Compound	Functional	Remark	Hole barrier [eV]
amorphous Al0.8Ho0.2O1.5 on GaN	r2SCAN with hybrid band edges	a learned potential made the glass; 4f levels left out	1.21
CuZn deposited on amorphous HfO2	r2SCAN with HSE06 band edges	a learned potential made the glass; doubtful	3.98
ReTa on amorphous ZrO2	r2SCAN with HSE06 band edges	a learned potential made the glass; doubtful	3.94
Ir3Hf on amorphous SiO2	r2SCAN with HSE06 band edges	a learned potential made the glass; doubtful	4.92
Bi3Ga deposited on amorphous SiO2	r2SCAN with HSE06 band edges	a learned potential made the glass; doubtful	5.11
Be3Zr on amorphous HfO2	r2SCAN with HSE06 band edges	a learned potential made the glass; doubtful	4.27
film of amorphous LaPO4 on GaN	r2SCAN with hybrid band edges	a learned potential made the glass	1.06
IrLu on amorphous HfO2	r2SCAN with HSE06 band edges	a learned potential made the glass; doubtful	4.33
Pm-3m Ti3AlN(110) on R-3m TlBiS2(10-14)	r2SCAN+rVV10 with HSE06 band edges	this method failed a lab check: a barrier's change between two metals on one substrate	0.532
amorphous Hf0.7Ca0.3O1.7 on 4H-SiC	r2SCAN with hybrid band edges	a learned potential made the glass	2.38
HfNb deposited on amorphous ZrO2	r2SCAN with HSE06 band edges	a learned potential made the glass; doubtful	4.12
film of amorphous LaNbO4 on GaN	r2SCAN with hybrid band edges	a learned potential made the glass	0.869
BeNb deposited on amorphous ZrO2	r2SCAN with HSE06 band edges	a learned potential made the glass; doubtful	4.07
ScSi3 deposited on amorphous ZrO2	r2SCAN with HSE06 band edges	a learned potential made the glass; doubtful	4.09
amorphous La0.9Ti0.1O1.55 on GaN	r2SCAN with hybrid band edges	a learned potential made the glass	0.110
W3Ga deposited on amorphous HfO2	r2SCAN with HSE06 band edges	a learned potential made the glass; doubtful	3.95
AlNb deposited on amorphous HfO2	r2SCAN with HSE06 band edges	a learned potential made the glass; doubtful	4.23
orthorhombic SrSn(001)/cubic PbS(110) interface	r2SCAN+rVV10 with HSE06 band edges	this method failed a lab check: a barrier's change between two metals on one substrate	0.276
monolayer PbI2 on Os(0001)	r2SCAN+rVV10 with HSE06 band edges	the sheet didn't stay whole; this method failed a lab check: a barrier's change between two contacts, against spectra	2.08
film of amorphous Si0.7Ba0.3O1.7 on GaN	r2SCAN with hybrid band edges	a learned potential made the glass	1.63
Co3Nb deposited on amorphous ZrO2	r2SCAN with HSE06 band edges	a learned potential made the glass; doubtful	3.68
Hf3Ca on amorphous HfO2	r2SCAN with HSE06 band edges	a learned potential made the glass; doubtful	4.58
tetragonal Nb4N5(100)/monoclinic BiSe2(10-1) interface	r2SCAN+rVV10 with HSE06 band edges	this method failed a lab check: a barrier's change between two metals on one substrate	0.760
AuCr on amorphous SiO2	r2SCAN with HSE06 band edges	a learned potential made the glass; doubtful	4.91
HfIn deposited on amorphous Al2O3	r2SCAN with HSE06 band edges	a learned potential made the glass; doubtful	4.58
Ni3Ta deposited on amorphous HfO2	r2SCAN with HSE06 band edges	a learned potential made the glass; doubtful	3.79
film of amorphous Si0.7Tb0.3O1.59N0.18 on GaN	r2SCAN with hybrid band edges	a learned potential made the glass; 4f levels left out	1.04
hexagonal Zr(10-11)/cubic PbSe(100) interface	r2SCAN+rVV10 with HSE06 band edges	this method failed a lab check: a barrier's change between two metals on one substrate	0.124
film of amorphous Al0.5La0.5O0.91N0.39 on GaN	r2SCAN with hybrid band edges	a learned potential made the glass	-0.426
Ni3Ru deposited on amorphous SiO2	r2SCAN with HSE06 band edges	a learned potential made the glass; doubtful	4.90
Pnma ZrGe(110) on P4/nmm Bi2OS2(001)	r2SCAN+rVV10 with HSE06 band edges	this method failed a lab check: a barrier's change between two metals on one substrate	1.51
Ir3Sr deposited on amorphous HfSiO4	r2SCAN with HSE06 band edges	a learned potential made the glass; doubtful	4.89